DFT results

DFT-PBEsol predicts that the band of the Si-O stretch of OH bonded to Hf and Si (one mode per cell) at the reacting site after the step Hf-O-H* + SiMe3(NMe2) → Hf-O-SiMe3* + HNMe2 (earlier: HfCl4 binds at O-H and loses Cl as HCl, then H2O replaces the grafted group's Cl with OH, releasing HCl (three times)) on α-cristobalite SiO2(101) with 4.9 single silanols per nm² (1.6 nm² cell) (remark: such values missed their lab check in r2SCAN+rVV10; another conformer than in r2SCAN+rVV10; the product may have lower forms) has a harmonic normal-mode frequency of 832 cm-1. hybrid DFT (HSE06) predicts that interstitial H near the interface of Al2O3 on Al0.25Ga0.75N(0001) (2.1 Å into the amorphous Al2O3 from interface 2, the N face, (000-1), of Al0.25Ga0.75N against Al2O3, bonded to 1 O at charge +1, bonded to 2 Al at charge -1) (remark: one site in one model; shallow levels aren't counted; its depth differs with its charge) has a thermodynamically stable charge state for EF at the Al0.25Ga0.75N valence band maximum of 1 e and a thermodynamically stable charge state at EF = E_CBM in Al0.25Ga0.75N of -1 e.